Computed values

| Compound | Space group | Theory | B_0 [GPa] |
|---|---|---|---|
| Hf3CoSi3 | C2/m, #12 | r2SCAN meta-GGA | 169 |
| Ba8PdPtAu2 | P2/m, #10 | r2SCAN meta-GGA | 20 |
| PdC10N2H10Cl6 | P-1, #2 | r2SCAN+rVV10 | 14 |
| YCo2Zn3 | Imma, #74 | r2SCAN meta-GGA | 108 |
| PdAg2Zn3 | P4/mmm, #123 | r2SCAN meta-GGA | 118 |
| La8PtCu2 | C2/m | r2SCAN meta-GGA | 42 |
| ZrCu5 | F-43m, #216 | r2SCAN meta-GGA | 156 |
| Mn5Ga3 | Cmmm, #65 | r2SCAN meta-GGA | 78 |
| SrGaO(BO3) | Pccn, #56 | r2SCAN meta-GGA | 73 |
| Re4Al11 | P-1, #2 | r2SCAN meta-GGA | 161 |
| LaMgZn2In | I-4m2 | r2SCAN meta-GGA | 63 |
| ScPdAl4 | Cmcm, #63 | r2SCAN meta-GGA | 104 |
| Sr2ScPt3As4 | P-4m2, #115 | r2SCAN meta-GGA | 97 |
| Y5Rh4Ir | P4/mmm, #123 | r2SCAN meta-GGA | 121 |
| Sc2HfRh3Ge3 | Amm2, #38 | r2SCAN meta-GGA | 167 |
| RbSmTe2 | R-3m, #166 | r2SCAN+rVV10 | 31 |
| PtP2O7 | P2_1/c, #14 | r2SCAN meta-GGA | 90 |
| Ti3Zn3N | Fd-3m, #227 | r2SCAN meta-GGA | 151 |
| Ba2AuAs2 | C2/m, #12 | r2SCAN+rVV10 | 50 |
| Hf3Nb3Al2 | Pmmm | r2SCAN meta-GGA | 136 |
| Zr2TaMo3 | R-3m, #166 | r2SCAN meta-GGA | 187 |
| olivine-type Mg2SiS4 | Pnma, #62 | r2SCAN meta-GGA | 60 |
| Rh3Sn2Ge | Cmcm, #63 | r2SCAN meta-GGA | 158 |
| Sc3Co2Ru | P4/mmm, #123 | r2SCAN meta-GGA | 112 |
| BaAgAl | C2/m, #12 | r2SCAN meta-GGA | 36 |
| Tm2ZnS4 | Pnma | r2SCAN meta-GGA | 75 |
| Nb12PdAl3 | Pmmm, #47 | r2SCAN meta-GGA | 174 |
| La8GaSb5 | I-4 | r2SCAN+rVV10 | 56 |
| Cu3Ir3S8 | R-3m, #166 | r2SCAN meta-GGA | 114 |
| La2PdSn | Amm2, #38 | r2SCAN meta-GGA | 60 |
| Ba3YB24 | P4/mmm, #123 | r2SCAN meta-GGA | 159 |
| YSc2Pt9 | P4/mmm, #123 | r2SCAN meta-GGA | 205 |